Calculated properties

Q: What does r²SCAN+SOC give for electron carriers in InS [P-6m2]?
A: The peak thermoelectric power factor per relaxation time at 600 K for a thermopower magnitude of 100 μV/K or more is 4.6 ×10¹⁰ W/(m K² s).

Task: estimate the r²SCAN result for ScGaAl2O6 [C2/c].
Answer: average on-site force constant of Sc 284 N/m, average on-site force constant of Ga 253 N/m, average on-site force constant of Al 424 N/m and average on-site force constant of O 261 N/m

Task: estimate the HSE result for electrons in LiPrGe [P-62m].
Answer: peak thermoelectric power factor per relaxation time at 600 K 10 ×10¹⁰ W/(m K² s) and peak thermoelectric power factor per relaxation time at 900 K 14 ×10¹⁰ W/(m K² s)

Q: What does r²SCAN give for Sr4Zn3F14 [P-62m] (remark: has imaginary modes)?
A: The electronic part of the relative permittivity (ε$_{el}$) is 2.33, the ionic dielectric constant is 8.96, the index of refraction (n) is 1.53, the double refraction is 0.005, the R (below E$_{g}$) is 0.043 and the electronic contribution to the polarizability is 20.7 Å³ per formula unit.

Q: What does HSE06+SOC give for InSb$_{2}$Se [C2/m]?
A: The Seebeck coefficient along the maximum-conductivity direction at zero doping and T = 300 K is 62 μV/K, the Seebeck coefficient along the maximum-conductivity direction at zero doping and T = 600 K is 59 μV/K, the Seebeck coefficient along the maximum-conductivity direction at zero doping and T = 900 K is 53 μV/K, the zero-doping Seebeck coefficient at room temperature in the second most conductive principal direction is -189 μV/K, the zero-doping Seebeck coefficient at 600 K in the second most conductive principal direction is -104 μV/K and the zero-doping Seebeck coefficient at 900 K in the second most conductive principal direction is -43 μV/K.

Task: estimate the r²SCAN result for AlCr5S8 [F-43m] (at 600 K).
Answer: cutoff frequency for 50% of the phonon heat transport 58 cm⁻¹ and cutoff frequency for 90% of the phonon heat transport 145 cm⁻¹

Q: What does r²SCAN+U give for FeVF$_{6}$ [R-3]?
A: The average on-site force constant of Fe is 303 N/m, the average on-site force constant of V is 389 N/m and the average on-site force constant of F is 124 N/m.

Q: What does r²SCAN give for Cu$_{2}$Nb$_{8}$O$_{21}$ [C2/m]?
A: The rms atomic displacement of copper per Cartesian direction at 298 K is 0.139 Å, the rms atomic displacement of niobium per Cartesian direction at 298 K is 0.056 Å and the rms atomic displacement of oxygen per Cartesian direction at 298 K is 0.080 Å.

Task: estimate the r²SCAN result for SmF$_{3}$ [Pnma] (temperature: 300 K).
Answer: cutoff frequency for 50% of the phonon heat transport 61 cm⁻¹ and cutoff frequency for 90% of the phonon heat transport 180 cm⁻¹

Task: estimate the r²SCAN result for Be5Te3Se2 [I-4m2].
Answer: average on-site force constant of Be 112 N/m, average on-site force constant of Te 159 N/m and average on-site force constant of Se 141 N/m

Q: What does r²SCAN give for MgSc$_{2}$HfS$_{6}$ [R3]?
A: The electronic part of the relative permittivity (ε$_{el}$) is 7.09, the ionic dielectric constant is 13.8, the index of refraction (n) is 2.66, the double refraction is 0.026, the R (below E$_{g}$) is 0.206 and the electronic contribution to the polarizability is 33.6 Å³ per formula unit.

Task: estimate the r²SCAN result for ZnC4O4·2H2O [C2/c] (remark: without LO-TO splitting).
Answer: maximum zone-center phonon frequency (no LO-TO splitting) 3543 cm⁻¹